Simulation summary

With GGA-PBEsol, we obtain for a thin (010)-oriented layer of TiSi2 (roughly 10 Å in thickness, outermost Si sites occupied by Al) an average DOS within approximately ±0.2 eV of the Fermi level of 0.615 states/eV per atom.